Crystal & Space group & Case & observed & Functional & Remark & Result \\
\hline
In6Se5S & Cm & sheet, 2 layers & - & PBE+D3(BJ) & doubtful & E_vac − E_CBM 4.7 eV \\
N4 Nb3 Ta1 & P-6m2, hexagonal & neutral H in an interstitial position, 24-atom supercell, referenced to the pure elements & - & r²SCAN & doubtful: it includes the strain energy of another functional's geometry & defect formation enthalpy ΔHf 0.9 eV \\
SrMg2 Laves phase(10-10) surface & - & d_slab = 5.6 Å & - & GGA-PBE & - & surface energy 0.5 J m⁻² \\
MnNiTe2 & R3m & - & - & DFT-LDA & - & density of electronic states g(E) within roughly 0.2 eV on either side of the Fermi level 0.473 states/eV per atom; average Fermi velocity 4.247 10⁵ m/s; near-EF spin polarization 33.47 %; largest atomic spin magnetic moment 3.694 μ_B \\
Ni2 P1 S6 Sb1 & P31m, trigonal & neutral Sb antisite on the Ni site, 30 atoms/cell & - & rev-vdW-DF2 & - & largest atomic spin magnetic moment 0.480 μ_B \\
chalcopyrite CdGeP2 & I-42d & - & - & GGA-PBE & - & directionally averaged hole effective mass (harmonic mean) 0.128 m₀ \\
Cd10 S1 Se1 Te8 & Cm, monoclinic & - & - & PET-MAD-S 1.6 (machine-learned potential) & - & B0 40 GPa \\
Hf2 N2 S1 & P6_3/mmc, hexagonal & - & - & SevenNet-l3i5 (machine-learned potential) & - & atomic volume 14 Å³ per atom \\
ZrRuN2 & R-3m & (11-20) surface, 4.9 Å film & - & GGA-PBEsol & - & surface energy 3.2 J m⁻² \\
Ga2 In1 P3(010) surface & Imm2, orthorhombic & d_slab = 17.7 Å & - & GGA-PBEsol & - & surface energy 0.8 J m⁻² \\
galena (lead sulfide) & Fm-3m, cubic & (110) face, d_slab = 4.2 Å & PbS (Fm-3m): electron affinity = 4.6 eV (300 K) & HSE06@PBE & - & E_vac − E_CBM 2.9 eV \\
L12 CuNi3(111) surface & - & d_slab = 8.1 Å & - & MEAM (force field) & - & surface energy 1.4 J m⁻² \\
CoNiH2 & P4/mmm & - & - & r²SCAN & doubtful: it includes the strain energy of another functional's geometry & energy relative to the composition-weighted average of NiH and CoH in their Fm-3m forms 41.40 meV/atom \\
SnPt3S8 & P-3m1 & sheet, 1 layer & - & PET-OMat-S+D3(BJ) (machine-learned potential) & - & cleaving energy 0.5 J m⁻² \\
beta-cobalt(001) surface & - & d_slab = 3.5 Å & - & RPBE & - & magnetic moment 1.9 μ_B/atom \\
rock-salt lanthanum monotelluride(110) surface & Fm-3m, cubic & d_slab = 13.6 Å & - & WC & doubtful & density of electronic states g(E) within roughly 0.2 eV on either side of the Fermi level 0.732 states/eV per atom \\